When Mg on Al's site next to Zr on Al's site in wurtzite AlN (space group P63mc) (charge +1, spin 1/2, about Cs symmetry, nucleus: Mg with 4 N at 1.99 to 2.18 Å, part of the defect, 2.18 Å from the atom with the most spin) is calculated with PBEsol on HSE06 geometries (remark: the isotropic part lacks core polarization), the isotropic HFCC of magnesium-25 is 3.76 MHz and the b(²⁵Mg) = (A∥ − a)/2 is -1.42 MHz.
When the B–B complex (B$_\text{Mg}$–B$_\text{Mg}$) in magnesium oxide (charge -1, spin 1/2, about C2v symmetry, nucleus: Mg with 6 O at 2.05 to 2.20 Å, 2.7 Å from the atom with the most spin, mean of 4 alike) is calculated with PBEsol on HSE06 geometries (remark: the isotropic part lacks core polarization), the isotropic HFCC of magnesium-25 is 0.62 MHz and the b(²⁵Mg) = (A∥ − a)/2 is -0.12 MHz.